Calculated properties

Within HSE06 on r2SCAN+rVV10 geometries, Ba-doped SrTiO3 perovskite (1 Ba replacing Sr per 8 f.u.) (cell relaxed at zero pressure) (remark: not checked against measurements) is found to have a ΔE vs. 0.875 SrTiO3 (perovskite) + 0.125 BaTiO3 (perovskite) of 10.4 meV per formula unit.